Calculated properties

With PBEsol, we obtain for SnGe3S2Se2 (space group R3m) a polycrystalline shear modulus in the Voigt-Reuss-Hill approximation of 30.83 GPa, an aggregate Young's modulus Y (VRH) of 76.47 GPa, an elastic constant C11 of 111.4 GPa, an elastic constant C12 of 25.15 GPa, an elastic constant C13 of 32.67 GPa and an elastic constant C33 of 56.65 GPa.